DFT results

Task: estimate the r²SCAN result for dibarium trisilicate (Ba2Si3O8) (P2_1, monoclinic).
Answer: electron occupation of the 5p subshell per barium atom 5.9, band center ε_5p − E_VBM of occupied Ba states -10.04 eV, electron occupation of the 3p subshell per silicon atom 0.9, band center ε_3p − E_VBM of occupied Si states -4.42 eV, electron occupation of the 2p subshell per oxygen atom 5.2 and band center ε_2p − E_VBM of occupied O states -2.46 eV

Q: What does r²SCAN give for Fe3 Ga1 Ni12 (P4/mmm, tetragonal)?
A: The electron occupation of the 4p subshell per gallium atom is 2.6 and the mean energy of the filled gallium 4p states measured from the Fermi level is -4.43 eV.

Task: estimate the r²SCAN result for Ag5 Ba12 Mg1 (Immm, orthorhombic).
Answer: electron occupation of the 5p subshell per barium atom 6.0, mean energy of the filled barium 5p states measured from the Fermi level -14.60 eV, electron occupation of the 4d subshell per silver atom 9.9 and mean energy of the filled silver 4d states measured from the Fermi level -4.90 eV

Q: What does r²SCAN give for Ag2 Al1 Li2 (C2/m, monoclinic)?
A: The electron occupation of the 4d subshell per silver atom is 9.8, the mean energy of the filled silver 4d states measured from the Fermi level is -5.24 eV, the electron occupation of the 3p subshell per aluminum atom is 2.9 and the mean energy of the filled aluminum 3p states measured from the Fermi level is -2.46 eV.